| Crystal | Space group | Case | Functional | Remark | Result |
|---|---|---|---|---|---|
| Sc5GeTe5 | C2/m | (100) surface, 6.0 Å film | HISS | - | density of states N(E) averaged over approximately EF ± 0.2 eV 0.267 states/eV per atom |
| V3B2 | P4/mbm, no. 127 | scandium atom occupying a vanadium lattice site (12-fold site), substituted fraction x = 1/18 | DFT-r2SCAN | - | density of states N(E) averaged over approximately EF ± 0.4 eV 0.447 states/eV per atom |
| Sb4Te3 | R-3m | Fe substituting for Sb (site 2 of 4), 1 in 32 | DFT-r2SCAN | doubtful: the moment doesn't fit the electron count, so bands are partly filled on this k-mesh | total magnetization of the cell 3.957 Bohr magnetons; max. atomic spin moment ms 3.413 Bohr magnetons |
| Pd2P | P31m, no. 157 | zinc atom occupying a palladium lattice site (11-fold site), substituted fraction x = 1/18 | DFT-HSE06 | - | density of states N(E) averaged over approximately EF ± 0.4 eV 0.374 states/eV per atom |